| Formula | System | Theory | Remark | Reactive adsorption energy from the gas (negative if exothermic) [eV] |
|---|---|---|---|---|
| atomic H adsorbed on α-cristobalite SiO2(101) with 4.9 Si-CH3 per nm² | coverage 0.61 per nm², reacted: CH4 (with CH3 from the surface, unbound) | HSE06-D3//r²SCAN+rVV10 | not checked against measurements; other products may be lower | -0.58 |
| Zr(NMe2)4 adsorbed on Si(100)-(2×1), with one F on each dimer atom | coverage 0.85 per nm², reacted: split into ZrC4H12N2F2 (with F2 from the surface, unbound) and 2 × C2H6N (on Si), 2 Zr-N bonds opened | RPBE-D3//r²SCAN+rVV10 | not checked against measurements; other products may be lower | -2.13 |